Q: What does ωB97M-V//r2SCAN+rVV10 give for GaEt3 adsorbed on Ge(100)-(2×1), with one H on each dimer atom (coverage 0.78 per nm², intact) (remark: not checked against measurements)?
A: The E_ads (negative for stable adsorption) is -0.74 eV.

Task: estimate the r2SCAN+rVV10 result for C2H4 adsorbed on bare W(110) (coverage 0.88 per nm², intact) (remark: this method missed its lab check).
Answer: E_ads (negative for stable adsorption) -2.22 eV